Calculated properties

Task: estimate the r2SCAN+rVV10 result for polar orthorhombic (Pca21) HfO2 with Sc on 6.25% of the cation sites and compensating vacancies on 1.56% of the O sites ((001) film at -1% biaxial strain, one quasi-random Hf30Sc2O63 cell, uniform polarization reversal with oxygen crossing the cation planes, through Pbcm).
Answer: average volume per cation in the transition-state structure 32.27 Å3 and calculated energy gap (at the transition state) 3.6 eV